At the PBEsol level, Bi_Si (5-fold site) in BaPdSi3 (I4mm) (1 of 15 replaced) shows a substitution energy E_sub of 0.46 eV.
At the r²SCAN level, Au_Cu in Pt7Cu2 (P-31m) (1 of 6 replaced) shows a substitution energy E_sub of 0.67 eV.
According to PET-OMat-S (machine-learned potential), Hf_Sc in ScRhGe (Pnma) (1 of 8 replaced) has a substitution energy E_sub of 0.36 eV.
According to MACE-MPA-0 (machine-learned potential), K_Ba in Ba2IrO4 (I4/mmm) (1 of 10 replaced) has a substitution energy E_sub of 2.34 eV.
According to r²SCAN, Pt_Pd in SrPd4Al8 (C2/m) (1 of 8 replaced) has a substitution energy E_sub of -0.54 eV.
At the HSE06 level, I_Te (site 1 of 3) in a sheet of Ta2Te3 (1 of 18 replaced) shows a substitution energy E_sub of 0.60 eV.
According to PET-OMat-S (machine-learned potential), Pb substituting for Ti in Ti3Sn (Pm-3m) (1 in 24) has a substitution energy E_sub of 0.93 eV.
According to HSE06, In_Pd in ZrPdSi (Pnma) (1 of 8 replaced) has a substitution energy E_sub of 2.73 eV.
At the PET-MAD-S 1.6 (machine-learned potential) level, Zn_In in Ag5In (R3m) (1 of 4 replaced) shows a substitution energy E_sub of -0.34 eV.
According to mBEEF, Cd_Pd in Pd2B (Pnnm) (1 of 16 replaced) has a substitution energy E_sub of 1.49 eV.
At the HSE06 level, Ir_Hf in Hf2Ge (I4/mcm) (1 of 16 replaced) shows a substitution energy E_sub of 1.34 eV.
At the r²SCAN level, S_N in MnN (manganese mononitride) (I4/mmm) (1 of 16 replaced) shows a substitution energy E_sub of 1.33 eV.
At the PET-OMAD-S (machine-learned potential) level, Te_As (site 5 of 6) in Ga2AlB3As6 (P1) (1 of 24 replaced) shows a substitution energy E_sub of 0.66 eV.
At the optB88-vdW level, La substituting for Ba in BaMgAu (P-6m2) (1 in 8) (remark: doubtful: it includes the strain energy of another functional's geometry) shows a substitution energy E_sub of 0.31 eV.
At the HSE06 level, Se_Te (site 1 of 3) in ordered Sc2S0.5Te2.5 (P-1) (1 of 15 replaced) (remark: doubtful: it includes the strain energy of another functional's geometry) shows a substitution energy E_sub of -0.70 eV.
At the mBEEF level, C_S (site 3 of 3) in hexagonal gallium(III) sulfide (1 of 18 replaced) (remark: doubtful: it includes the strain energy of another functional's geometry) shows a substitution energy E_sub of 4.82 eV.
According to PBEsol, Y_La in La3MnAlS7 (P63) (1 of 6 replaced) (remark: not the ground state) has a substitution energy E_sub of 0.39 eV.
According to PBEsol, Ca substituting for Mg in geikielite (MgTiO3) (R-3) (1 in 14) has a substitution energy E_sub of -0.47 eV.
According to r²SCAN, La substituting for Sc in K2ScRuO6 (Fm-3m) (1 in 4) (remark: doubtful) has a substitution energy E_sub of 2.12 eV.
According to r²SCAN, Y substituting for Sc (site 1 of 3) in Sc5ZrRh4 (P4/mmm) (1 in 20) has a substitution energy E_sub of 0.65 eV.
At the MACE-MPA-0 (machine-learned potential) level, Y_Ti in CsCl-type TiRu (1 of 16 replaced) shows a substitution energy E_sub of 1.96 eV.
At the PBEsol level, Au_Cu (site 2 of 2) in MgCu2Zn10 (P-1) (1 of 4 replaced) shows a substitution energy E_sub of -0.17 eV.
According to r2SCAN+SOC, Ge substituting for Ga (site 1 of 3) in In3Ga3P5As (Pm) (1 in 6) has a substitution energy E_sub of 1.57 eV.
According to PBEsol, Mg_In in HfAuIn (P-6m2) (1 of 12 replaced) (remark: doubtful) has a substitution energy E_sub of 0.20 eV.